First-principles data

compound & method & remark & result \\
\hline
NiAl (110) [Pm$\bar{3}$m] grown on AgGaS$_2$ (101) [I$\bar{4}$2d] & r²SCAN+rVV10 & - & minimum distance across the interface d$_{min}$ 2.34 Å; potential step due to the interface dipole 0.21 eV \\
V$_6$Si$_5$ (110) [Ibam] grown on TiIr$_3$ (110) [Pm$\bar{3}$m] & r²SCAN+rVV10 & - & work of separation W$_{sep}$ 5.36 J/m2; minimum distance across the interface d$_{min}$ 2.34 Å; Φ(V$_6$Si$_5$) − Φ(TiIr$_3$) 0.13 eV \\
TaRu (101) [P4/mmm] on top of Sr$_2$TiO$_4$ (001) [I4/mmm] & r²SCAN+rVV10 with HSE06 band edges & this method failed a lab check: a barrier's change between two metals on one substrate & Schottky barrier Φ$_n$ -0.10 eV; Schottky barrier Φ$_p$ 3.63 eV \\
ZnS (110) [F$\bar{4}$3m] grown on SiO$_2$ (110) [I$\bar{4}$2d] & r²SCAN+rVV10 & - & minimum distance across the interface d$_{min}$ 1.87 Å \\